Compound	System	Method	Remark	Result
freestanding ZrO$_2$ membrane with (010) faces and 6 cation layers, derived from the antipolar orthorhombic Pbca polymorph	Miller indices refer to a 10.1 × 5.3 × 5.1 Å cell, 2 O per 51 Å² cell on each surface replaced by 2 F each	r2SCAN+rVV10	not checked against measurements; the bare film is only metastable	ΔE$_{rxn}$ per O exchanged for 2 F (clean-slab reference, HF consumed, H$_2$O formed, negative if favored) -3.047 eV; ΔIP vs. bare film (bulk VBM reference, mean of both surfaces) -0.61 eV
freestanding Hf$_{0.5}$Zr$_{0.5}$O$_2$ membrane with (100) faces and 6 cation layers, derived from the antipolar orthorhombic Pbca polymorph	Miller indices referred to a 10.0 × 5.2 × 5.1 Å cell, alternating Hf and Zr planes, 2 O adsorbed as peroxide per 27 Å² cell on each surface	r2SCAN+rVV10	not checked against measurements; the bare film is only metastable	reaction energy per O added to the bare film as a peroxide from O$_2$ (negative if favourable) 0.072 eV; ΔIP vs. bare film (bulk VBM reference, mean of both surfaces) 1.73 eV